Calculated properties

| Compound | Space group | Method | Bulk modulus [GPa] |
|---|---|---|---|
| KRb3SeTe | R3m, rhombohedral | GGA-PBEsol | 14 |
| MgSnTe2 | P3m1, trigonal | GGA-PBEsol | 37 |
| Ba2Zn3Si | P-6m2, hexagonal | PET-OMAD-S (machine-learned potential) | 39 |
| Zn6TeS4Se | Cm, monoclinic | Stillinger-Weber (force field) | 82 |
| Ga4As3Bi | P-43m | r²SCAN | 61 |
| Sr2ZnTeO6 | C2/m, monoclinic | GGA-PBEsol | 135 |
| WSi3C4 | Amm2 | HSE | 228 |
| LaPt2CuSi2 | P-3m1, trigonal | GGA-PBEsol | 140 |
| Lu2PdAl6 | P-3m1, trigonal | PET-MAD-S 1.6 (machine-learned potential) | 90 |
| SrMgZn2Si2 | P-3m1, trigonal | PET-OMat-S (machine-learned potential) | 52 |
| LiAg2NbSe4 | P-42m, tetragonal | GGA-PBEsol | 18 |
| GaAl3N4 | Cm, monoclinic | PET-OMAD-S (machine-learned potential) | 191 |
| Cs2KRbTe2 | P-4m2 | MACE-MPA-0 (machine-learned potential) | 12 |
| Mg2PtO4 | Pbam, orthorhombic | GGA-PBEsol | 164 |
| HfZr3C2N2 | Pmmm, orthorhombic | PET-MAD-S 1.6 (machine-learned potential) | 209 |
| Ca2Hg2SiGe | P-6m2, hexagonal | DFT-LDA | 57 |
| SrAg2PbS4 | I-42m, tetragonal | PET-OMat-S (machine-learned potential) | 44 |
| NaYIn2Br6 | R3, rhombohedral | GGA-PBEsol | 16 |
| La2NiInC | P4/mmm, tetragonal | GGA-PBEsol | 85 |
| KSnGaF6 | P312, trigonal | GGA-PBEsol | 57 |
| Sr2MgTeO6 | C2/m | GGA-PBEsol | 130 |
| Rb2HgSnTe4 | I-42m, tetragonal | GGA-PBEsol | 17 |
| Cu2CrGaO4 | C2/m, monoclinic | r²SCAN | 175 |
| TaMnIrAl | F-43m, cubic | BLYP | 214 |